First-principles data

Y–O bond cleavage in Y(OH)2(H2O)-OY(OH)2(H2O) (a cluster model of Y2O3) by F⁻ in aqueous solution, 3 further explicit waters, etchant at 1 mol/L, a path on which the metal first binds the new group
functional: PBE0-D3(BJ)/SMD//B3LYP-D4
remark: this method missed its lab check; the change with temperature is unreliable; the metal has fewer neighbors than in many solids, so may react far more easily than its film; the metal may hold too few waters; ωB97M-V's barriers on metals are below measured ones; forms with a further bridge, which can be much lower, were left out
log₁₀(k_TST/s⁻¹) per bond (80 °C, [etchant] = 1 M): 4.4

gaseous SeS, name: selenium monosulfide
functional: ωB97M-V without VV10//ωB97X-D3(BJ)
dipole moment μ: 0.71 D

methylated amorphous SiO2 with 2.8 Si-CH3/nm² and 1.4 OH/nm² (model of SiOCH), reaction O-H* + MoOCl4 → O-MoCl4(OH)*, 1.45 nm² cell, gas at 10 Pa
functional: transition-state theory on optB88-vdW//r2SCAN+rVV10
remark: r2SCAN+rVV10 missed its lab check on sticking probabilities; one patch of a glass that a learned potential made; the product can fall back, so it assumes a further step that takes 1 s; the slab may have a lower form; with estimated vibrations
log10 of the site-normalized net reaction rate in s⁻¹ at 150 °C, with competing channels neglected: -12.2
log10 of the site-normalized net reaction rate in s⁻¹ at 250 °C, with competing channels neglected: -12.5
log10 of the site-normalized net reaction rate in s⁻¹ at 350 °C, with competing channels neglected: -12.8
log10 of the site-normalized net reaction rate in s⁻¹ at 450 °C, with competing channels neglected: -12.9

p(2×2) asymmetric-dimer reconstruction of clean Ge(100), Cl atom (bonded to Hf, and to Ge of the surface) of intact adsorbed HfCl4, coverage 0.78 per nm²
functional: PBEsol ΔSCF on r2SCAN+rVV10 geometries
remark: not checked against measurements
Cl 2p3/2 binding energy minus that of Cl bonded to Hf in gaseous HfCl4: -2.11 eV